First-principles data

TiIrZnAl in F-43m, -1% uniaxial strain along [111]
functional: r2SCAN meta-GGA
volume: 14.2 Å3/atom

ordered GaP0.6Sb0.4 in I-4m2, No. 119
functional: PET-OMAD-S (machine-learned potential)
single-crystal elastic constant C44: 45.98 GPa
Poisson's ratio (Hill): 0.269
empirical Vickers hardness estimate: 5.343 GPa
polycrystalline P-wave velocity: 4.779 km s⁻¹
vt (polycrystal): 2.685 km s⁻¹
elastic Debye temperature θD: 312.0 K

A15 W, (001) plane strained biaxially by +1.5%
functional: r2SCAN meta-GGA
softest optical mode frequency at q = 0 (negative if unstable): 94.54 cm-1

SrCaCu2Ga2 in P-3m1
functional: MACE-MPA-0 (machine-learned potential)
remark: without LO-TO splitting
highest-frequency Γ mode without LO–TO splitting: 186 cm-1

YScAu in I4mm, No. 107
functional: DFT (PBEsol)
(ρλ)_avg over directions: 12.04 10⁻¹⁶ Ω m²
ρλ perpendicular to the c-axis: 11.44 10⁻¹⁶ Ω m²
ρ0λ along c: 13.46 10⁻¹⁶ Ω m²
Poisson's ratio (Hill): 0.336
polycrystalline P-wave velocity: 3.544 km s⁻¹
vt (polycrystal): 1.763 km s⁻¹

PtNiGe2 in Pmc2_1, No. 26
functional: r²SCAN+rVV10
D(E) averaged from about 0.2 eV below to about 0.2 eV above EF: 0.281 states/eV per atom

ordered In0.75Ga0.25P0.75As0.25 in Pm, No. 6, at 4 gigapascals
functional: DFT (PBEsol)
calculated Eg: 0.68 eV

ZrTiBSe in R3m, No. 160
functional: r2SCAN meta-GGA
D(E) averaged from about 0.2 eV below to about 0.2 eV above EF: 0.463 states/eV per atom
mean magnitude of the group velocity on the Fermi surface: 3.726 10⁵ m/s
direction-averaged ωp: 3.435 eV
ωp (basal plane): 3.964 eV
ωp ∥ c: 1.993 eV
(ρλ)_avg over directions: 16.61 10⁻¹⁶ Ω m²

TaGeAs in I4mm, No. 107
functional: DFT-LDA
single-crystal elastic constant C13: 85.56 GPa
single-crystal elastic constant C33: 322.2 GPa
single-crystal elastic constant C44: 111.5 GPa
Poisson's ratio (Hill): 0.224
polycrystalline P-wave velocity: 5.238 km s⁻¹
vt (polycrystal): 3.126 km s⁻¹

SrMg5Bi4 in P-3m1
functional: r²SCAN+rVV10
CBM effective mass: 0.26 m₀

SrMgCu2Zn2 in P-3m1, No. 164
functional: optB88-vdW
ΔEf: -0.24 eV/atom

orthorhombic-I ZrO2 in Pbca, No. 61
functional: MACE-MPA-0 (machine-learned potential)
ΔEf: -3.51 eV/atom
experimental value: ZrO2 (monoclinic, P21/c): formation enthalpy -1100.6 kJ/mol (298 K)

IrAsSe in P2_13, No. 198
functional: DFT (PBEsol)
ΔEf: -0.55 eV/atom

Ir7In in Fm-3m, No. 225
functional: DFT (PBEsol)
volume: 14.6 Å3/atom

NbRuCo2 in P4/mmm, No. 123
functional: SCAN+rVV10
volume: 12.5 Å3/atom

Na3F2Cl in P-3m1
functional: HSE06 hybrid DFT
ΔEf: -2.46 eV/atom